At the DFT (r2SCAN) level, a Ga atom (neighbours O at 1.81, 1.85, 1.85 and 1.86 Å; nearest metal Zn at 2.69 Å; 2.07 Å from the defect) at an O vacancy (charge +2; the missing O was bonded to 3 Ga and 1 Zn; nearest metals Ga at 2.1 Å, Zn at 2.3 Å, Ga at 2.4 Å, Ga at 2.4 Å and Ga at 3.1 Å) in amorphous InGaZnO4 of low density (5.53 g/cm³) (remark: not checked against measurements; a learned potential made the glass; without the cell's charged background, about 0.2 eV higher per unit of positive charge; with the core hole its sign may differ) shows a ΔE$_{B}$(Ga 1s, initial state) with respect to the pristine-film Ga average of 0.54 eV and a Ga 1s binding energy shift without final-state effects, relative to the same atom in the absence of the defect of 0.64 eV. According to B2GP-PLYP-D3(BJ)//ωB97X-D3(BJ), the MoF⁺ + S + 2e⁻ channel in electron ionization of gaseous MoSF (remark: not checked against measurements) has a thermodynamic threshold energy at 0 K of 12.57 eV. At the RPBE level, a Ru(0001) B step with a triangular microfacet, Ti at every third edge position and a single Ru adatom at it (remark: the same calculation in r2SCAN+rVV10 missed its lab check on metal adatoms; the adatom is metastable, as it's lower once it enters or rearranges the surface; functionals disagree on its spin; the added element's arrangement is assumed) shows an E$_{ads}$ at the step foot (vs. free atom, negative = bound) of -5.215 eV. At the DFT (r2SCAN) level, amorphous Ta$_{4}$N$_{5}$ with one added Ga atom (relaxed from the largest voids, mean over sites) (remark: a learned potential made the glass) shows an atoms-in-molecules (AIM) charge on Ga at the saddle of the easiest diffusion jump of 0.66 e, a Ga Bader volume in the transition state for the lowest-barrier migration hop of 13.7 Å^3, a local magnetic moment of Ga at the transition state of the lowest-barrier jump of 0.0 Bohr magnetons and a nearest-neighbor distance of Ga at the saddle point of the lowest-barrier hop of 1.99 Å. According to DFT (r2SCAN), an O atom (bonded to 1 Ga and 2 Zn; 3.83 Å from the defect) at an O vacancy holding one H (charge +1; as H on metal; the missing O was bonded to 4 Zn; nearest metals Zn at 2.0 Å, Zn at 2.0 Å, Zn at 2.0 Å, Zn at 3.0 Å and Zn at 3.4 Å) in amorphous In-Ga-Zn-O (In:Ga:Zn = 1:1:4) (remark: not checked against measurements; a learned potential made the glass; without the cell's charged background, about 0.2 eV higher per unit of positive charge; with the core hole its sign may differ) has a ΔE$_{B}$(O 1s, initial state) with respect to the pristine-film O average of -0.06 eV and an O 1s binding energy shift without final-state effects, relative to the same atom in the absence of the defect of -0.30 eV. According to RPBE on rescaled r2SCAN geometries, a free-standing (001) nanofilm (thickness 1.17 nm) of MoSi$_{2}$ [I4/mmm] (9 atomic layers, both faces Si-terminated and cut 1.29 Å above the next Mo layer, with 9.7 O atoms/nm² adsorbed in an ordered layer on the top face, 300 K, current along [110]) (remark: not checked against measurements; partly reconstructed from the ideal cut) has a width-normalized ballistic conductance at ΔE$_{F}$ = -0.2 eV of 4.46 G₀/nm, a width-normalized ballistic conductance at ΔE$_{F}$ = -0.1 eV of 3.43 G₀/nm, a width-normalized ballistic conductance at ΔE$_{F}$ = +0.1 eV of 4.58 G₀/nm and a width-normalized ballistic conductance at ΔE$_{F}$ = +0.2 eV of 5.86 G₀/nm. According to RPBE//rev-vdW-DF2, the reaction 1/2 TiSi2(s) + SiH2Cl2(g) → 2 Si(s) + 1/2 TiCl4(g) + H2(g) (remark: this method missed its lab check, putting depositions too far uphill) has an electronic energy change of the reaction, ΔE of -0.13 eV, a ΔG at 200 °C with each gas at 1 bar of -0.35 eV, a ΔG at 300 °C with each gas at 1 bar of -0.39 eV and a ΔG at 400 °C with each gas at 1 bar of -0.43 eV. According to scalar-relativistic ωB97M-V, an isolated pair of neutral Ca and Te atoms (lowest electronic state found, relative to the separate atoms) (remark: not checked against measurements) has a V(r = 1.2 Å) of 85.23 eV, a V(r = 1.3 Å) of 58.48 eV, a V(r = 1.4 Å) of 40.01 eV, a V(r = 1.5 Å) of 27.66 eV, a V(r = 1.6 Å) of 19.18 eV and a V(r = 1.8 Å) of 8.396 eV. At the transition-state theory on ωB97M-V//r2SCAN+rVV10 with a CCSD(T) cluster correction level, the etch step (*Si)GeF3 + HF(g) → *SiH + GeF4(g) (HF breaking the last Ge-Si back bond; once the site has reacted with 2 F2; Ge in place of the reacting Si atom) on (2×1) Si(100) with F on every dimer atom, one each (1.18 nm² cell) (remark: r2SCAN+rVV10 missed its lab check on barriers) shows a log10 r (r in s⁻¹ per free site) from the gas phase at 1 Torr, 25 °C of -31.7, a log10 r (r in s⁻¹ per free site) from the gas phase at 1 Torr, 250 °C of -16.9, a log10 r (r in s⁻¹ per free site) from the gas phase at 1 Torr, 600 °C of -8.9, a base-10 logarithm of the forward rate constant in s⁻¹ at 25 °C, with the adsorbed state as the initial state of -26.7, a base-10 logarithm of the forward rate constant in s⁻¹ at 250 °C, with the adsorbed state as the initial state of -9.9 and a base-10 logarithm of the forward rate constant in s⁻¹ at 600 °C, with the adsorbed state as the initial state of -0.9. According to hybrid DFT (HSE06), the (Ge$_{Si}$–N$_{O}$) defect complex in α-quartz SiO$_{2}$ [P3$_{2}$21] (charge 0, spin 1/2, about C1 symmetry, nucleus: O with 2 Si at 1.61 Å, 2.67 Å from the atom with the most spin) has an isotropic hyperfine parameter a for ¹⁷O of -3.50 MHz, a ¹⁷O dipolar hyperfine coupling T (A∥ = a$_{iso}$ + 2T) of -6.77 MHz, an electric quadrupole interaction constant eQV_zz/h of O-17 of -5.25 MHz, a η of 0.34, a Voronoi spin population of the atom of 0.035 electrons and a PAW-sphere s spin population of the atom of 0.001 electrons. At the rev-vdW-DF2 with spin-orbit coupling level, an antiparallel bilayer of MoSe2 on WSe2 in AbA CbC stacking (sites lettered from the bottom, anions in capitals, strained to a common lattice, doped by two symmetric gates, carriers at 300 K, atoms held fixed) (remark: not checked against measurements) shows a share of the conduction electrons in layer 1 from the bottom at n$_{2D}$ = 0.3×10¹³ cm⁻² of 0.31, a share of the conduction electrons in layer 2 from the bottom at n$_{2D}$ = 0.3×10¹³ cm⁻² of 0.69, a share of the conduction electrons in layer 1 from the bottom at n$_{2D}$ = 1×10¹³ cm⁻² of 0.32, a share of the conduction electrons in layer 2 from the bottom at n$_{2D}$ = 1×10¹³ cm⁻² of 0.68, a share of the conduction electrons in layer 1 from the bottom at n$_{2D}$ = 3×10¹³ cm⁻² of 0.36 and a share of the conduction electrons in layer 2 from the bottom at n$_{2D}$ = 3×10¹³ cm⁻² of 0.64. At the RPBE+D4 level, Mo lattice self-diffusion (remark: the same calculation in r2SCAN missed its lab check) shows an energy required to form a Mo self-interstitial of 7.99 eV. At the r2SCAN on HSE06 geometries level, the point defect P$_{Hf}$ in monoclinic HfO$_{2}$ [P2$_{1}$/c] (charge 0, spin 1/2, about C1 symmetry, nucleus: O with 1 P at 1.57 Å and 2 Hf at 2.22 to 2.26 Å, 1.57 Å from the atom with the most spin) (remark: this charge is never the stable one) shows an electric quadrupole interaction constant eQV_zz/h of O-17 of -5.55 MHz and a Voronoi spin population of the atom of 0.088 electrons. At the HSE06-D3(BJ)//r2SCAN+rVV10 level, the reaction In(Me2amd)2* + F* → In vacancy + InF(Me2amd)2(g) (Me2amd = N,N'-dimethylacetamidinate) at a top In atom (originally bonded to 6 F) on InF3(01-12) (1.17 nm² cell) (remark: not checked against measurements; a state may be metastable) shows an E$_{des}$ of the etch product of 3.84 eV. At the LAK on r2SCAN geometries level, an O atom (bonded to 2 Ga and 1 Zn; 3.49 Å from the defect) at an O vacancy holding one H (charge -1; as H on metal; the missing O was bonded to 1 In, 1 Ga and 1 Zn; nearest metals Ga at 1.8 Å, Zn at 2.0 Å, In at 2.5 Å, Zn at 3.0 Å and Zn at 3.3 Å) in amorphous In-Ga-Zn oxide (In:Ga:Zn = 2:1:2) (remark: such values missed their lab check; a learned potential made the glass; it may ionize in a larger cell; metals trap two of the electrons, and in HSE06 such forms are almost never as stable as charge +1; includes a lasting rearrangement of the glass; the sign means little, as η is near 1) shows a C_Q(¹⁷O) of -3.84 MHz. At the r2SCAN with spin–orbit coupling level, Ca$_{2}$Pd$_{3}$Sb$_{4}$ [I4/mmm] (r2SCAN structure) shows a G/A (ballistic) across (001) of 0.113 ×10¹⁵ S/m², a G/A (ballistic) across (100) of 0.408 ×10¹⁵ S/m², a G/A (ballistic) across (110) of 0.443 ×10¹⁵ S/m², a G/A (ballistic) across (101) of 0.406 ×10¹⁵ S/m² and a G/A (ballistic) across (111) of 0.442 ×10¹⁵ S/m².